Computed values

crystal  space group  functional  ΔHf [eV per atom]
Sr2Bi2Se5  P-3m1  vdW-DF-cx  -1.13